Calculated properties

| Crystal | Space group | Theory | Lowest optical phonon frequency at Γ (imaginary shown as negative) [cm⁻¹] |
|---|---|---|---|
| InAl₇N₂Sb₆ | Pmm2 | PET-OMAD-S (machine-learned potential) | -190.2 |